Task: estimate the PBEsol on rescaled r2SCAN geometries result for an isolated [0001] nanowire with a diameter of 0.87 nm, made of TaSi2 in P6222 (periodic Ta9Si18 cell of 27 atoms, current parallel to the wire, at 300 K) (remark: not checked against measurements; partly reconstructed from the ideal cut).
Answer: Sharvin conductance 1.84 G₀, conductance per unit cross-section in the ballistic limit 0.241 ×10¹⁵ S/m², per-area ballistic conductance ratio (G/A)/(G/A)_bulk 0.700, conductivity relative to bulk at the same constant relaxation time 0.181 and ratio of majority-spin to total ballistic conductance 55 %

Task: estimate the RPBE on rescaled r2SCAN geometries result for an isolated [100] nanowire with a diameter of 0.83 nm, made of Ta2Si in I4/mcm (periodic Ta14Si7 cell of 21 atoms, current parallel to the wire, at 300 K) (remark: not checked against measurements; functionals differ widely on its moments).
Answer: Sharvin conductance 1.95 G₀, conductance per unit cross-section in the ballistic limit 0.272 ×10¹⁵ S/m², per-area ballistic conductance ratio (G/A)/(G/A)_bulk 0.678 and conductivity relative to bulk at the same constant relaxation time 0.481

Q: What does PBEsol on rescaled r2SCAN geometries give for an isolated [001] nanowire with a diameter of 0.93 nm, made of PdSi in Pnma (periodic Pd14Si14 cell of 28 atoms, current parallel to the wire, at 300 K) (remark: not checked against measurements; partly reconstructed from the ideal cut)?
A: The ballistic conductance at -0.2 eV relative to the Fermi level is 1.97 G₀, the ballistic conductance at -0.1 eV relative to the Fermi level is 1.97 G₀, the ballistic conductance at +0.1 eV relative to the Fermi level is 1.88 G₀ and the ballistic conductance at +0.2 eV relative to the Fermi level is 2.60 G₀.

Task: estimate the RPBE on rescaled r2SCAN geometries result for a free-standing 0.43 nm diameter [110] nanowire of Mo3Si in Pm-3n (7 atoms per repeat, as Mo5Si2, 300 K, current along the wire) (remark: not checked against measurements; functionals differ widely on its moments; gapped, so only thermal carriers conduct and the value is very unsure).
Answer: Sharvin conductance 0.000 G₀, conductance per unit cross-section in the ballistic limit 0.000 ×10¹⁵ S/m², per-area ballistic conductance ratio (G/A)/(G/A)_bulk 0.000 and conductivity relative to bulk at the same constant relaxation time 0.000

Q: What does PBEsol on rescaled r2SCAN geometries give for an isolated [0001] nanowire with a diameter of 0.63 nm, made of Pd2Al3 in P-3m1 (periodic Al6Pd4 cell of 10 atoms, current parallel to the wire, at 300 K) (remark: not checked against measurements; gapped, so only thermal carriers conduct and the value is very unsure)?
A: The Sharvin conductance is 0.0273 G₀, the conductance per unit cross-section in the ballistic limit is 0.0069 ×10¹⁵ S/m², the per-area ballistic conductance ratio (G/A)/(G/A)_bulk is 0.0150 and the conductivity relative to bulk at the same constant relaxation time is 0.0061.

Task: estimate the RPBE on rescaled r2SCAN geometries result for an isolated [2-1-10] nanowire with a diameter of 0.43 nm, made of Al3Ir in P63/mmc (periodic Al3Ir cell of 4 atoms, current parallel to the wire, at 300 K) (remark: not checked against measurements; run without spin, though it may be magnetic).
Answer: Sharvin conductance 1.86 G₀, conductance per unit cross-section in the ballistic limit 0.984 ×10¹⁵ S/m², per-area ballistic conductance ratio (G/A)/(G/A)_bulk 3.80 and conductivity relative to bulk at the same constant relaxation time 4.53

Task: estimate the r²SCAN result for an isolated [110] nanowire with a diameter of 2.3 nm, made of Au in Fm-3m (69 atoms per unit cell, T = 300 K, transport along the wire axis) (remark: not checked against measurements).
Answer: ballistic conductance at -0.2 eV relative to the Fermi level 44.2 G₀, ballistic conductance at -0.1 eV relative to the Fermi level 46.6 G₀, ballistic conductance at +0.1 eV relative to the Fermi level 48.7 G₀ and ballistic conductance at +0.2 eV relative to the Fermi level 47.7 G₀

Q: What does r²SCAN give for an isolated [111] nanowire with a diameter of 0.42 nm, made of Mo3Al in Pm-3n (periodic Al2Mo6 cell of 8 atoms, current parallel to the wire, at 300 K) (remark: not checked against measurements; partly reconstructed from the ideal cut; magnetic here, unlike the bulk, perhaps spuriously; another spin state competes)?
A: The ballistic conductance at -0.2 eV relative to the Fermi level is 0.986 G₀ and the ballistic conductance at -0.1 eV relative to the Fermi level is 0.632 G₀.